Simulation summary

An O atom (neighbours Zn at 1.97 Å (which has 5 O), In at 2.09 Å (5 O), Zn at 2.10 Å (5 O), In at 2.22 Å (5 O); 2.57 Å from the defect) at interstitial H (charge 0; as H on metal; nearest metals Zn at 1.7 Å, In at 2.0 Å, Zn at 2.7 Å, In at 2.8 Å and Zn at 3.2 Å) in amorphous In-Ga-Zn oxide (In:Ga:Zn = 1:1:4) was studied in LAK on r2SCAN geometries (remark: a learned potential made the glass; the structure isn't a minimum in HSE06; this form is never the stable one in HSE06), where its net s spin on the atom (in its PAW sphere) equals 0.002 electrons and its net p spin on the atom (in its PAW sphere) equals 0.091 electrons. An H atom (neighbours Zn at 1.77 Å (which has 4 O), Ga at 2.09 Å (4 O); nearest O at 2.22 and 2.26 Å) with the most spin in its sphere at interstitial H (charge 0; as H on metal; nearest metals Zn at 1.8 Å, Ga at 2.1 Å, Ga at 2.4 Å, Ga at 2.6 Å and Ga at 3.3 Å) in a-InGaZnO4 obtained at a quenching rate of 3 K ps⁻¹ was studied in HSE06 on r2SCAN geometries (remark: a learned potential made the glass; the structure isn't a minimum in HSE06; this form is never the stable one in HSE06), where its net s spin on the atom (in its PAW sphere) equals 0.271 electrons. Within LAK on r2SCAN geometries, an O atom (neighbours Ga at 1.84 Å (which has 4 O), Zn at 2.04 Å (5 O), In at 2.15 Å (6 O), In at 2.39 Å (5 O); 2.96 Å from the defect) at an O vacancy (charge +1; the missing O was bonded to 3 In; nearest metals In at 2.0 Å, In at 2.0 Å, In at 2.2 Å, Ga at 3.5 Å and Zn at 3.7 Å) in a-InGaZnO (In:Ga:Zn = 3:1:2) (remark: a learned potential made the glass; this form is never the stable one in HSE06) is found to have a net s spin on the atom (in its PAW sphere) of 0.005 electrons and a net p spin on the atom (in its PAW sphere) of 0.043 electrons. Within HSE06 on r2SCAN geometries, an In atom (neighbours O at 2.07, 2.13, 2.16, 2.29, 2.34, 2.35 and 2.63 Å; nearest metal In at 3.20 Å; 5.88 Å from the defect) at an O vacancy (charge +1; the missing O was bonded to 2 In, 1 Ga and 1 Zn; nearest metals Zn at 1.6 Å, In at 1.9 Å, In at 2.4 Å, Ga at 2.6 Å and Ga at 3.7 Å) in a-InGaZnO (In:Ga:Zn = 2:3:1) (remark: a learned potential made the glass; it may ionize in a larger cell; this form is never the stable one in HSE06) is found to have a net s spin on the atom (in its PAW sphere) of 0.003 electrons, a net p spin on the atom (in its PAW sphere) of 0.001 electrons and a net d spin on the atom (in its PAW sphere) of 0.000 electrons. Within LAK on r2SCAN geometries, a Ga atom (neighbours O at 1.83, 1.84, 1.86 and 1.88 Å; nearest metal Zn at 2.93 Å; 4.13 Å from the defect) at an O vacancy (charge +1; the missing O was bonded to 2 Ga and 1 Zn; nearest metals Ga at 1.6 Å, Zn at 2.0 Å, Ga at 2.5 Å, Ga at 2.8 Å and Ga at 3.2 Å) in a-Ga-Zn-O (cation ratio Ga:Zn = 5:1) (remark: a learned potential made the glass; this form is never the stable one in HSE06) is found to have a net s spin on the atom (in its PAW sphere) of 0.003 electrons, a net p spin on the atom (in its PAW sphere) of 0.003 electrons and a net d spin on the atom (in its PAW sphere) of 0.001 electrons. Within r²SCAN, an O atom (neighbours Zn at 2.00 Å (which has 4 O), In at 2.08 Å (4 O), In at 2.17 Å (5 O), In at 2.31 Å (6 O); 2.79 Å from the defect) at an O vacancy (charge +1; the missing O was bonded to 3 In; nearest metals In at 1.9 Å, In at 2.1 Å, In at 2.2 Å, Zn at 3.5 Å and Zn at 3.6 Å) in amorphous In-Zn oxide (In:Zn = 2:1) (remark: a learned potential made the glass; the structure isn't a minimum in HSE06; it may ionize in a larger cell; this form is never the stable one in HSE06) is found to have a net s spin on the atom (in its PAW sphere) of 0.006 electrons and a net p spin on the atom (in its PAW sphere) of 0.046 electrons. Within r²SCAN, a Ga atom (neighbours O at 1.83, 1.85 and 1.92 Å; nearest metal Zn at 2.64 Å; 2.44 Å from the defect) with the most spin in its sphere at an O vacancy holding one H (charge 0; as H on metal; the missing O was bonded to 2 Ga and 2 Zn; nearest metals Zn at 1.9 Å, Zn at 2.0 Å, Ga at 2.4 Å, Ga at 2.4 Å and Zn at 3.1 Å) in amorphous Ga-Zn oxide (Ga:Zn = 1:1) (remark: a learned potential made the glass; this form is never the stable one in HSE06) is found to have a net s spin on the atom (in its PAW sphere) of 0.097 electrons, a net p spin on the atom (in its PAW sphere) of 0.095 electrons and a net d spin on the atom (in its PAW sphere) of 0.010 electrons. An O atom (neighbours Ga at 1.87 Å (which has 3 O), Zn at 2.06 Å (4 O), In at 2.17 Å (5 O), Zn at 2.24 Å (4 O); 3.23 Å from the defect) at an O vacancy (charge +1; the missing O was bonded to 2 Ga and 1 Zn; nearest metals Ga at 1.6 Å, Zn at 2.2 Å, Ga at 2.7 Å, Zn at 2.9 Å and Ga at 3.4 Å) in a-InGaZnO (In:Ga:Zn = 2:1:2) was studied in LAK on r2SCAN geometries (remark: a learned potential made the glass; this form is never the stable one in HSE06), where its net s spin on the atom (in its PAW sphere) equals 0.003 electrons and its net p spin on the atom (in its PAW sphere) equals 0.050 electrons. A Ga atom (neighbours O at 1.86, 1.89 and 1.94 Å; nearest metal In at 2.99 Å; 2.01 Å from the defect) with the most spin in its sphere at an O vacancy holding one H (charge 0; as H on metal; the missing O was bonded to 1 In and 2 Ga; nearest metals Ga at 1.8 Å, Ga at 2.0 Å, In at 2.1 Å, Ga at 3.6 Å and Ga at 3.6 Å) in amorphous In-Ga oxide (In:Ga = 1:5) was studied in r²SCAN (remark: a learned potential made the glass; it may ionize in a larger cell; this form is never the stable one in HSE06), where its net s spin on the atom (in its PAW sphere) equals 0.189 electrons, its net p spin on the atom (in its PAW sphere) equals 0.119 electrons and its net d spin on the atom (in its PAW sphere) equals -0.001 electrons. An In atom (neighbours O at 2.03, 2.16, 2.16, 2.16 and 2.20 Å; nearest metal In at 2.98 Å; 2.66 Å from the defect) at an O vacancy (charge +1; the missing O was bonded to 3 In; nearest metals In at 1.9 Å, In at 2.1 Å, In at 2.7 Å, Zn at 3.2 Å and In at 3.6 Å) in amorphous In-Ga-Zn oxide (In:Ga:Zn = 3:1:1) was studied in r²SCAN (remark: a learned potential made the glass; this form is never the stable one in HSE06), where its net s spin on the atom (in its PAW sphere) equals -0.001 electrons, its net p spin on the atom (in its PAW sphere) equals -0.001 electrons and its net d spin on the atom (in its PAW sphere) equals 0.000 electrons. A Zn atom (neighbours O at 1.99, 1.99, 2.00 and 2.05 Å; H at 1.96 Å; nearest metal Ga at 2.77 Å; 1.96 Å from the defect) at an O vacancy holding two H (charge +1; as two H on metals; the missing O was bonded to 4 Zn; nearest metals Zn at 1.8 Å, Zn at 1.9 Å, Zn at 1.9 Å, Zn at 2.1 Å and Ga at 3.5 Å) in amorphous In-Ga-Zn oxide (In:Ga:Zn = 5:1:6) was studied in LAK on r2SCAN geometries (remark: a learned potential made the glass; the structure isn't a minimum in HSE06; this form is never the stable one in HSE06), where its net s spin on the atom (in its PAW sphere) equals -0.002 electrons, its net p spin on the atom (in its PAW sphere) equals 0.001 electrons and its net d spin on the atom (in its PAW sphere) equals 0.024 electrons. A Ga atom (neighbours O at 1.85, 1.88 and 1.90 Å; nearest metal Ga at 3.14 Å; 1.73 Å from the defect) with the most spin in its sphere at an O vacancy (charge +1; the missing O was bonded to 2 Ga and 1 Zn; nearest metals Ga at 1.7 Å, Ga at 2.2 Å, Ga at 3.1 Å, Zn at 3.3 Å and Zn at 3.4 Å) in a-InGaZnO (In:Ga:Zn = 1:1:2) was studied in r²SCAN (remark: a learned potential made the glass; this form is never the stable one in HSE06), where its net s spin on the atom (in its PAW sphere) equals 0.077 electrons, its net p spin on the atom (in its PAW sphere) equals 0.074 electrons and its net d spin on the atom (in its PAW sphere) equals 0.009 electrons. Within HSE06 on r2SCAN geometries, an In atom (neighbours O at 2.01, 2.07, 2.11 and 2.14 Å; nearest metal In at 3.14 Å; 2.53 Å from the defect) at an O vacancy (charge +1; the missing O was bonded to 3 In and 1 Zn; nearest metals In at 2.1 Å, In at 2.5 Å, Zn at 2.6 Å, In at 2.9 Å and Zn at 3.4 Å) in a-In-Zn-O (cation ratio In:Zn = 1:1) (remark: a learned potential made the glass; it may ionize in a larger cell; this form is never the stable one in HSE06) is found to have a net s spin on the atom (in its PAW sphere) of 0.010 electrons, a net p spin on the atom (in its PAW sphere) of 0.007 electrons and a net d spin on the atom (in its PAW sphere) of 0.005 electrons. A Zn atom (neighbours O at 1.96, 1.98, 2.00 and 2.21 Å; nearest metal Ga at 2.88 Å; 2.46 Å from the defect) at an O vacancy (charge +1; the missing O was bonded to 2 Ga and 1 Zn; nearest metals Ga at 1.7 Å, Zn at 1.9 Å, Zn at 2.5 Å, Ga at 3.2 Å and Zn at 3.6 Å) in a-Ga-Zn-O (cation ratio Ga:Zn = 1:2) was studied in HSE06 on r2SCAN geometries (remark: a learned potential made the glass; this form is never the stable one in HSE06), where its net s spin on the atom (in its PAW sphere) equals 0.003 electrons, its net p spin on the atom (in its PAW sphere) equals 0.004 electrons and its net d spin on the atom (in its PAW sphere) equals 0.004 electrons. Within HSE06 on r2SCAN geometries, a Ga atom (neighbours O at 1.85, 1.86, 1.87 and 1.91 Å; nearest metal Zn at 2.83 Å; 4.55 Å from the defect) at an O vacancy (charge +1; the missing O was bonded to 1 In, 1 Ga and 2 Zn; nearest metals Zn at 1.8 Å, Zn at 1.9 Å, Ga at 2.3 Å, In at 2.5 Å and Zn at 2.8 Å) in amorphous In-Ga-Zn oxide (In:Ga:Zn = 1:3:6) (remark: a learned potential made the glass; this form is never the stable one in HSE06) is found to have a net s spin on the atom (in its PAW sphere) of 0.002 electrons, a net p spin on the atom (in its PAW sphere) of 0.002 electrons and a net d spin on the atom (in its PAW sphere) of 0.000 electrons. An H atom (neighbours Ga at 1.57 Å (which has 4 O); nearest O at 2.29 and 2.64 Å) at an O vacancy holding one H (charge 0; as H on metal; the missing O was bonded to 1 In and 2 Ga; nearest metals In at 1.7 Å, Ga at 1.8 Å, In at 2.7 Å, Ga at 2.8 Å and Ga at 3.3 Å) in amorphous In-Ga-Zn oxide (In:Ga:Zn = 1:2:1) was studied in HSE06 on r2SCAN geometries (remark: a learned potential made the glass; it may ionize in a larger cell; this form is never the stable one in HSE06), where its net s spin on the atom (in its PAW sphere) equals 0.004 electrons. An In atom (neighbours O at 2.06, 2.09, 2.16 and 2.24 Å; H at 2.25 Å; nearest metal Zn at 3.06 Å; 2.02 Å from the defect) at an O vacancy holding one H (charge 0; as H on metal; the missing O was bonded to 2 In and 1 Ga; nearest metals In at 1.7 Å, In at 2.0 Å, Ga at 2.2 Å, Zn at 3.4 Å and Zn at 3.5 Å) in a-InGaZnO (In:Ga:Zn = 1:3:2) was studied in r²SCAN (remark: a learned potential made the glass; this form is never the stable one in HSE06), where its net s spin on the atom (in its PAW sphere) equals 0.018 electrons, its net p spin on the atom (in its PAW sphere) equals 0.020 electrons and its net d spin on the atom (in its PAW sphere) equals 0.007 electrons. Within HSE06 on r2SCAN geometries, an O atom (neighbours Ga at 1.87 Å (which has 4 O), Ga at 1.92 Å (4 O), Ga at 2.07 Å (5 O); 2.29 Å from the defect) at an O vacancy (charge +1; the missing O was bonded to 3 Ga; nearest metals Ga at 1.7 Å, Ga at 2.0 Å, Ga at 2.3 Å, Ga at 3.1 Å and Ga at 3.2 Å) in amorphous Ga2O3 (remark: a learned potential made the glass; this form is never the stable one in HSE06) is found to have a net s spin on the atom (in its PAW sphere) of 0.008 electrons and a net p spin on the atom (in its PAW sphere) of 0.031 electrons. An O atom (neighbours Zn at 1.93 Å (which has 5 O), In at 2.03 Å (4 O), In at 2.08 Å (5 O); 3.21 Å from the defect) at an O vacancy (charge +1; the missing O was bonded to 1 In and 2 Zn; nearest metals Zn at 1.5 Å, In at 2.0 Å, Zn at 2.6 Å, Zn at 3.3 Å and Zn at 3.4 Å) in a-InGaZnO (In:Ga:Zn = 2:1:3) was studied in HSE06 on r2SCAN geometries (remark: a learned potential made the glass; it may ionize in a larger cell; this form is never the stable one in HSE06), where its net s spin on the atom (in its PAW sphere) equals 0.007 electrons and its net p spin on the atom (in its PAW sphere) equals 0.065 electrons. An In atom (neighbours O at 2.10, 2.27, 2.35 and 2.48 Å; nearest metal Zn at 3.13 Å; 1.5 Å from the defect) with the most spin in its sphere at an O vacancy (charge +1; the missing O was bonded to 1 In, 1 Ga and 1 Zn; nearest metals In at 1.5 Å, Zn at 2.1 Å, Zn at 2.8 Å, Ga at 3.2 Å and Ga at 3.4 Å) in amorphous In-Ga-Zn oxide (In:Ga:Zn = 4:2:3) was studied in LAK on r2SCAN geometries (remark: a learned potential made the glass; this form is never the stable one in HSE06), where its net s spin on the atom (in its PAW sphere) equals 0.190 electrons, its net p spin on the atom (in its PAW sphere) equals 0.073 electrons and its net d spin on the atom (in its PAW sphere) equals -0.006 electrons.